Computed values

At the PET-OMat-S+D3(BJ) (machine-learned potential) level, a 2D slab of MoSSe [P3m1, trigonal] (2L) shows a cleavage energy Ecl of 0.54 J/m².

At the PBE+D3(BJ) level, a 2D slab of NbSSe [R3m, rhombohedral] (3L) shows a cleavage energy Ecl of 0.61 J/m².